First-principles data

Within HSE06 ΔSCF on r2SCAN geometries, the metal atom (of those within 4 Å) whose 1s level changes most at an O vacancy (charge +2) in amorphous InGaZnO4 (cooled at 270 K/ps) (remark: not checked against measurements; a learned potential made the glass; without the cell's charged background, about 0.2 eV higher per unit of positive charge; some sites aren't minima in HSE06; some sites include a lasting rearrangement of the glass) is found to have an In 3d BE shift vs. the defect-free film's In mean (average of 13 In sites) of 0.48 eV, a minimum In 3d core-level binding-energy shift over 13 In sites (relative to the In mean in the defect-free film) of 0.02 eV, an In 3d core-level binding energy shift relative to the In average in the defect-free film (maximum over 13 sites where the atom is In) of 0.88 eV, a mean shift in In 3d core-electron binding energy (ΔCEBE) across the 4 sites whose first coordination shell is 4 O, measured from the In average in the defect-free film of 0.70 eV and a mean shift in In 3d core-electron binding energy (ΔCEBE) across the 7 sites whose first coordination shell is 5 O, measured from the In average in the defect-free film of 0.36 eV.
Within PBEsol ΔSCF on HSE06 geometries, an In atom (bonded to 5 O at 2.00 to 2.43 Å; 2.1 Å from the defect's centre; 1.1 Å into the amorphous InGaZnO4 from the interface) at an O vacancy (charge +2; 0.4 Å into the amorphous Al2O3 from the interface) in a stack of amorphous Al2O3/amorphous InGaZnO4 heterostructure (remark: atoms' shifts narrowly missed their lab check; one small model of the interface; includes a wider rearrangement of the stack; atoms move off their sites) is found to have a change in the same atom's In 3d binding energy on introducing the defect of -0.01 eV, an In 3d core-level shift in the initial-state approximation, with respect to the same atom in the absence of the defect of -0.01 eV and a ΔEB^final(In 3d), screening term only, vs. the same atom without the defect of 0.00 eV.
An In atom (neighbours O at 2.02, 2.07, 2.08, 2.22 and 2.33 Å; nearest metal Zn at 2.99 Å; 2.72 Å from the defect) at interstitial H (charge +1; as a hydroxyl; nearest metals In at 2.6 Å, In at 2.7 Å, In at 2.7 Å, Zn at 2.9 Å and Ga at 3.0 Å) in amorphous In-Ga-Zn oxide (In:Ga:Zn = 3:1:2) was studied in r2SCAN ΔSCF (remark: not checked against measurements; a learned potential made the glass; the structure isn't a minimum in HSE06; without the cell's charged background, about 0.2 eV higher per unit of positive charge), where its In 3d chemical shift in binding energy, referenced to the average of all In sites in the defect-free film equals 0.01 eV.
A metal with a share of the trapped electrons at interstitial H (charge -1; with two electrons trapped on metals) in amorphous mixed oxide of indium, gallium and zinc in the atomic proportions 2:1:2 was studied in HSE06 ΔSCF on r2SCAN geometries (remark: not checked against measurements; a learned potential made the glass; without the cell's charged background, about 0.2 eV higher per unit of positive charge; most sites may ionize in a larger cell; some sites aren't minima in HSE06; most sites include a lasting rearrangement of the glass; most sites are probably less stable than at charge +1), where its In 3d BE shift vs. the defect-free film's In mean (average of 19 In sites) equals -0.57 eV, its minimum In 3d core-level binding-energy shift over 19 In sites (relative to the In mean in the defect-free film) equals -1.01 eV, its In 3d core-level binding energy shift relative to the In average in the defect-free film (maximum over 19 sites where the atom is In) equals -0.15 eV, its mean shift in In 3d core-electron binding energy (ΔCEBE) across the 10 sites whose first coordination shell is 4 O, measured from the In average in the defect-free film equals -0.66 eV and its mean shift in In 3d core-electron binding energy (ΔCEBE) across the 8 sites whose first coordination shell is 5 O, measured from the In average in the defect-free film equals -0.46 eV.